{"compound": "low-density amorphous InGaZnO4 (5.53 g/cm³)", "system": "metal with a share of the trapped electrons at an O vacancy (charge 0)", "method": "r²SCAN", "remark": "such values missed their lab check; a learned potential made the glass; some sites may ionize in a larger cell; some sites include a lasting rearrangement of the glass", "mean absolute ⁷¹Ga quadrupolar coupling constant C_Q over 22 sites where that atom is Ga [MHz]": 16.7, "magnitude of the weakest ⁷¹Ga NMR quadrupolar coupling C_Q among 22 such Ga sites [MHz]": 3.6, "upper end of the range of unsigned ⁷¹Ga quadrupole couplings C_Q at 22 such gallium sites [MHz]": 26.9, "1σ scatter in the magnitude of C_Q(⁷¹Ga) over 22 sites occupied by Ga [MHz]": 6.0}
{"compound": "α-cristobalite SiO2(101) with 4.9 single silanols per nm²", "system": "O atom (in a molecule with no bond to the surface; bonded to H and C; accepting an H bond from O, donating an H bond to O) of intact adsorbed acetylacetone (enol), coverage 0.61 per nm²", "method": "r²SCAN ΔSCF on r²SCAN+rVV10 geometries", "remark": "its lab check passed, but had no case like this", "O 1s XPS binding energy referred to the vacuum level of the surface before adsorption and calibrated to a single measured peak [eV]": 539.23, "O 1s CLS relative to the substrate component [eV]": 1.26, "initial-state contribution to the O 1s core-level shift relative to the substrate peak [eV]": 1.32, "final-state component of the O 1s CLS (referenced to the substrate line) [eV]": -0.06}